Calculated properties

Within r2SCAN, Ba2BiV2O7(PO4) (space group P21/c) is found to have a per-atom electron population of the occupied Ba(5p) states of 5.9, a normalized first moment of the occupied Ba 5p projected density of states about the VBM of -10.09 eV, a per-atom electron population of the occupied Bi(6s) states of 1.8, a normalized first moment of the occupied Bi 6s projected density of states about the VBM of -7.68 eV, a per-atom electron population of the occupied Bi(6p) states of 1.2 and a normalized first moment of the occupied Bi 6p projected density of states about the VBM of -3.93 eV.